Calculated properties

Q: What does rev-vdW-DF2 give for atomic O adsorbed on Mo(321) precovered with 9.0 CO per nm² (1.11 nm² cell) (remark: the layer rearranges into a higher form than its reference, and a lower one may exist; the layer has a lower arrangement that the search missed; the search may have missed a lower arrangement of the layer)?
A: The shortest O–Mo bond length between adsorbate and surface is 1.96 angstrom.